Computed values

hybrid DFT (HSE06) predicts that Os2OCl8 (C2/m) has a calculated least direct gap of 1.82 eV.
hybrid DFT (HSE06) gives Th(HPO3)2 (P-3m1) a calculated least direct gap of 6.99 eV, a calculated band gap with spin-orbit coupling of 6.99 eV and a calculated least direct gap with spin-orbit coupling of 6.99 eV.
hybrid DFT (HSE06) gives CrNb2O6 (C2/m) a calculated least direct gap of 2.40 eV.
hybrid DFT (HSE06) gives 3R-NbS2 (R3m) a calculated least direct gap of 0.67 eV.
r2SCAN+rVV10 predicts that KIn2PuBr6 (R3) has a calculated least direct gap of 1.10 eV and a calculated band gap with spin-orbit coupling of 0.94 eV.
hybrid DFT (HSE06) predicts that Zr4ON3F5 (P21/c) has a calculated least direct gap of 3.76 eV and a calculated band gap with spin-orbit coupling of 3.62 eV.
DFT (r2SCAN) gives sainfeldite (Ca5(HAsO4)2(AsO4)2·4H2O) a calculated least direct gap of 4.83 eV.
r2SCAN+rVV10 predicts that C7H6Cl2N2O (P21/c) has a calculated least direct gap of 4.19 eV.
hybrid DFT (HSE06) predicts that Sr4Nb3O10(PO4) (P1) has a calculated least direct gap of 4.23 eV and a calculated band gap with spin-orbit coupling of 3.55 eV.
GW (G0W0 from r2SCAN) gives Sr3MgPtO6 (R-3c) a calculated least direct gap of 5.09 eV, a quasiparticle weight at valence top of 0.78, a quasiparticle weight at conduction bottom of 0.79, a calculated band gap with spin-orbit coupling of 5.01 eV and a calculated least direct gap with spin-orbit coupling of 5.02 eV.
hybrid DFT (HSE06) gives RbAuThSe3 (Cmcm) a calculated least direct gap of 2.47 eV, a calculated band gap with spin-orbit coupling of 2.40 eV and a calculated least direct gap with spin-orbit coupling of 2.40 eV.
hybrid DFT (HSE06) predicts that BaCrWO6 (C2) has a calculated least direct gap of 2.74 eV and a calculated band gap with spin-orbit coupling of 2.70 eV.